Calculated properties

r2SCAN ΔSCF on r2SCAN+rVV10 geometries gives a surface Al atom (bonded to 6 Ru and 3 Al, and to C and Ru of the adsorbate; level with the adsorbate-free surface's top heavy atom) beside intact adsorbed tricarbonyl(1,3-cyclohexadiene)ruthenium on pristine RuAl (110) facet (adsorption density 1.00 nm⁻²) (remark: its lab check passed, but had no case like this) a core-level Al 2p3/2 binding-energy shift (relative to the substrate's own line) of 0.43 eV, an initial-state part of the Al 2p3/2 shift (relative to the substrate's own line) of 0.50 eV and a final-state (screening) part of the Al 2p3/2 shift (relative to the substrate's own line) of -0.07 eV.